DFT results

- bare TiN(100) versus amorphous SiO2 with 4.1 OH per nm², initial uptake of bis(cyclopentadienyl)ruthenium after the inhibitor butylphosphonic acid (100 Pa; a full layer wherever it stays), precursor at 10 Pa: transition-state theory on rev-vdW-DF2//r2SCAN+rVV10 (no better than guessing on published processes) (remark: this method missed its lab check on sticking probabilities; first steps on ideal surfaces, not a film's selectivity; one patch of a glass that a learned potential made; the slab has a lower form; this approach missed its lab check on selectivity; uptake on TiN(100) may be too low) log₁₀ of the uptake-rate ratio of TiN(100) to SiO$_{2}$ at 150 °C -79.2, log₁₀ of the uptake-rate ratio of TiN(100) to SiO$_{2}$ at 250 °C -63.9, log₁₀ of the uptake-rate ratio of TiN(100) to SiO$_{2}$ at 350 °C -53.4